First-principles data

Task: estimate the r²SCAN result for a Zn atom (bonded to 4 O at 1.90 to 2.03 Å) in amorphous ternary oxide containing indium and zinc in a mole ratio of 1 to 1 (pristine, quenched model 2) (remark: such values missed their lab check; a learned potential made the glass).
Answer: ⁶⁷Zn NQCC (C_Q) 14.7 MHz and ηQ 0.58

Q: What does LAK on r2SCAN geometries give for a Zn atom (bonded to 5 O; 3.96 Å from the defect) at interstitial H (charge -1; as H on metal; nearest metals Ga at 1.6 Å, Ga at 2.5 Å, In at 2.7 Å, Ga at 3.2 Å and Ga at 3.8 Å) in InGaZnO4 (amorphous, low density, 5.24 g/cm³) (remark: such values missed their lab check; a learned potential made the glass; usually not the lowest form at this charge)?
A: The ⁶⁷Zn NQCC (C_Q) is 16.7 MHz.

Q: What does LAK on r2SCAN geometries give for a Zn atom (bonded to 4 O; 3.82 Å from the defect) at an O vacancy holding one H (charge +1; as H on metal; the missing O was bonded to 1 In and 3 Zn; nearest metals Zn at 1.7 Å, In at 2.1 Å, Zn at 2.2 Å, Zn at 2.5 Å and Zn at 3.1 Å) in amorphous ternary oxide containing indium and zinc in a mole ratio of 1 to 3 (remark: such values missed their lab check; a learned potential made the glass)?
A: The ⁶⁷Zn NQCC (C_Q) is -24.8 MHz.

Q: What does r²SCAN give for a Zn atom (neighbours O at 1.97, 2.11, 2.21 and 2.41 Å; H at 1.62 Å; nearest metal Zn at 2.70 Å; 1.62 Å from the defect) at interstitial H (charge -1; as H on metal; nearest metals Zn at 1.6 Å, In at 2.1 Å, Zn at 2.6 Å, Zn at 3.2 Å and Zn at 3.2 Å) in amorphous In-Zn oxide (In:Zn = 1:5) (remark: such values missed their lab check; a learned potential made the glass; usually not the lowest form at this charge)?
A: The ⁶⁷Zn NQCC (C_Q) is -29.8 MHz and the ηQ is 0.12.

Task: estimate the r²SCAN result for a Zn atom (with a share of the trapped electrons; neighbours O at 1.98, 2.03 and 2.03 Å; nearest metal Zn at 2.52 Å; 1.76 Å from the defect) at an O vacancy (charge 0; the missing O was bonded to 4 Zn; nearest metals Zn at 1.5 Å, Zn at 1.8 Å, Zn at 1.9 Å, Zn at 3.2 Å and Zn at 3.3 Å) in a-InGaZnO (In:Ga:Zn = 1:1:4) (remark: such values missed their lab check; a learned potential made the glass).
Answer: ⁶⁷Zn NQCC (C_Q) 12.0 MHz and ηQ 0.46

Task: estimate the r²SCAN result for a Zn atom (bonded to 5 O; 3.72 Å from the defect) at interstitial H (charge -1; as H on metal; nearest metals Zn at 1.6 Å, Ga at 1.8 Å, Zn at 2.8 Å, Zn at 2.9 Å and Ga at 2.9 Å) in a-InGaZnO (In:Ga:Zn = 1:3:2) (remark: such values missed their lab check; a learned potential made the glass; usually not the lowest form at this charge).
Answer: ⁶⁷Zn NQCC (C_Q) -9.0 MHz and ηQ 0.82

Task: estimate the LAK on r2SCAN geometries result for a Zn atom (bonded to 4 O; 4.00 Å from the defect) at interstitial H (charge +1; as a hydroxyl; nearest metals Zn at 2.5 Å, Zn at 2.7 Å, In at 2.7 Å, Zn at 2.7 Å and Ga at 2.8 Å) in a-InGaZnO (In:Ga:Zn = 1:3:6) (remark: such values missed their lab check; a learned potential made the glass; includes a lasting rearrangement of the glass).
Answer: ⁶⁷Zn NQCC (C_Q) -17.8 MHz

Q: What does HSE06 on r2SCAN geometries give for a Zn atom (bonded to 4 O; 2.46 Å from the defect) at an O vacancy holding one H (charge +1; as H on metal; the missing O was bonded to 2 In and 2 Zn; nearest metals Zn at 1.8 Å, In at 2.1 Å, In at 2.3 Å, Zn at 2.5 Å and In at 3.1 Å) in a-InGaZnO (In:Ga:Zn = 1:1:2) (remark: such values missed their lab check; a learned potential made the glass)?
A: The ⁶⁷Zn NQCC (C_Q) is 28.3 MHz.

Q: What does LAK on r2SCAN geometries give for a Zn atom (bonded to 5 O at 2.02 to 2.22 Å) in a-InGaZnO (In:Ga:Zn = 5:1:6) (pristine, quenched model 2) (remark: such values missed their lab check; a learned potential made the glass)?
A: The ⁶⁷Zn NQCC (C_Q) is 25.2 MHz.

Task: estimate the r²SCAN result for a Zn atom (bonded to 4 O at 1.96 to 2.07 Å) in a-InGaZnO (In:Ga:Zn = 5:1:3) (pristine, quenched model 3) (remark: such values missed their lab check; a learned potential made the glass).
Answer: ⁶⁷Zn NQCC (C_Q) 11.5 MHz and ηQ 0.84

Q: What does HSE06 on r2SCAN geometries give for a Zn atom (bonded to 4 O; 2.76 Å from the defect) at interstitial H (charge -1; as H on metal; nearest metals Zn at 1.6 Å, Zn at 1.7 Å, Zn at 2.4 Å, Zn at 2.8 Å and Ga at 3.5 Å) in amorphous ternary oxide containing gallium and zinc in a mole ratio of 2 to 1 (remark: such values missed their lab check; a learned potential made the glass; usually not the lowest form at this charge; includes a lasting rearrangement of the glass)?
A: The ⁶⁷Zn NQCC (C_Q) is -32.0 MHz.

Q: What does HSE06 on r2SCAN geometries give for a Zn atom (bonded to 5 O; 2.50 Å from the defect) at interstitial H (charge +1; as a hydroxyl; nearest metals Zn at 2.4 Å, Zn at 2.5 Å, Zn at 2.7 Å, Ga at 3.1 Å and Ga at 3.1 Å) in a-InGaZnO (In:Ga:Zn = 1:2:1) (remark: such values missed their lab check; a learned potential made the glass)?
A: The ⁶⁷Zn NQCC (C_Q) is 14.3 MHz.